compound  space group  method  remark  mixing energy relative to TiNiSi and TiPtSi in the F-43m structure [meV/atom]
Ti4NiPt3Si4  P-43m  DFT-PBEsol  doubtful: it includes the strain energy of another functional's geometry  13.28
Ti2NiPtSi2 (titanium nickel platinum silicide)  P-4m2, No. 115  PBE0  doubtful: it includes the strain energy of another functional's geometry  22.27